Calculations on defect complex of an oxygen vacancy and an added nitrogen atom near the a-SiO2/a-InGaZnO4 heterointerface (within non-crystalline InGaZnO4, 1.3 Å from interface no. 1) with HSE06 hybrid DFT (remark: one site in one model; the glass itself may hold the carrier; this method missed its lab check) yield a (0/-1) charge transition level above the a-InGaZnO4 VBM of 2.16 eV.
Calculations on an O vacancy with 2 N in place of 2 O beside it near the interface of amorphous Al2O3 on amorphous InGaZnO4 (0.7 Å into the amorphous InGaZnO4 from interface 2) with r2SCAN meta-GGA (remark: one site in one model; a metastable level in HSE06; the glass itself may hold the carrier; includes a wider rearrangement of the stack; an unsure charge correction; the same calculation in HSE06 missed its lab check) yield a (+4/+3) charge transition level above the a-InGaZnO4 VBM of 1.34 eV.
Calculations on missing O atom with 2 H atoms added, near the boundary of amorphous HfO2 on amorphous InGaZnO4 (within non-crystalline HfO2, 5.7 Å from interface no. 1) with HSE06 hybrid DFT (remark: one site in one model; one charge is only metastable; the passivant doesn't stay bonded at the defect; includes a wider rearrangement of the stack; this method missed its lab check) yield a (+4/+2) charge transition level above the a-InGaZnO4 VBM of 3.39 eV.